Formula & Symmetry & Case & Functional & Remark & top zone-centre optical mode [cm-1] \\
\hline
C10H22MnN4O16P4 & P-1, no. 2 & under 2.5 GPa pressure & rVV10 & without LO-TO splitting & 3491 \\
Zr4NbGa3 & I4/mmm & - & MACE-MPA-0 (machine-learned potential) & without LO-TO splitting & 198 \\
La3CuHfS7 & P63 & - & PET-OMat-S (machine-learned potential) & doubtful: it relaxed to a cell whose proportions differ from the given one's by over 8%; without LO-TO splitting & 374 \\
Na3SbTe4 & Cmmm, no. 65 & - & PET-MAD-S 1.6 (machine-learned potential) & doubtful: it relaxed to a cell whose proportions differ from the given one's by over 8%; without LO-TO splitting & 178 \\
Co7RuNi2 & P3m1, no. 156 & - & SevenNet-l3i5 (machine-learned potential) & without LO-TO splitting & 312 \\
V3Ag & Pm-3m, no. 221 & - & DFT-LDA & without LO-TO splitting & 283 \\
Tl2SbBi & P-4m2, no. 115 & - & DFT-LDA & without LO-TO splitting & 143 \\
SrSn2Se3 & Immm, no. 71 & - & PET-OMAD-S (machine-learned potential) & without LO-TO splitting & 173 \\
In2AlP3 & Imm2, no. 44 & - & DFT (r2SCAN) & without LO-TO splitting & 422 \\
Co4Pd4PtCu4 & I4/m, no. 87 & - & PET-OMat-S (machine-learned potential) & without LO-TO splitting & 235 \\
LaNiCoSn2 & P4/nmm, no. 129 & - & PET-OMat-S (machine-learned potential) & without LO-TO splitting & 218 \\
KCu2PO4 & I-42m, no. 121 & - & MACE-MPA-0 (machine-learned potential) & without LO-TO splitting & 905 \\
Pb3HgZn3S7 & R3m & - & PET-OMat-S (machine-learned potential) & without LO-TO splitting & 299 \\
ordered AlAs0.8Sb0.2 & R-3m, no. 166 & - & PET-OMAD-S (machine-learned potential) & without LO-TO splitting & 300 \\
Ti3Te & Pm-3n, no. 223 & - & hybrid DFT (HSE06) & without LO-TO splitting & 330 \\
Zn2GePbAs4 & I-42m, no. 121 & - & MACE-MPA-0 (machine-learned potential) & without LO-TO splitting & 244 \\